DFT results

| crystal | space group | theory | electronic contribution to the relative permittivity at the HSE06 level |
|---|---|---|---|
| K2BrCl5 | R-3m | HSE06, on the structure from r2SCAN+rVV10 | 3.30 |
| Pb3(BO3)2 | R-3c | HSE06, on the structure from r2SCAN | 4.51 |
| LiTa(BO3)2 | R-3 | HSE06, on the structure from r2SCAN | 3.37 |
| Na5Si(PO4)3 | R32 | HSE06, on the structure from r2SCAN | 2.40 |